DFT results

1. SrGa2O4 (strontium gallium oxide) (space group P21/c), hydrogen interstitial defect: r2SCAN with HSE06 band edges transition level (+/-) above E_v 3.83 eV, transition level (+/-) below E_c 0.70 eV
2. (001) alpha-FeP4 surface, outermost layer P, subsurface 2 P and P: DFT-r2SCAN workfunction 5.0 eV
3. RuSi0.625Ge0.375 (space group P213), random alloy: DFT-r2SCAN energy of mixing 11.5 meV atom⁻¹, solid-solution interaction parameter W 0.098 eV per shared site, D_calc 8.97 g/cm3, deviation from Vegard's law, (V − V_Vegard)/V_Vegard 0.1 %
4. (001) Na2Te2O5 surface (space group C2/c), outermost layer O, subsurface Te, Na, 2 O, O, Te, Na, 2 O, Na, Te, O, 2 O, Na, Te, O and TeO: DFT-r2SCAN directionally averaged tensile surface stress 0.3 N/m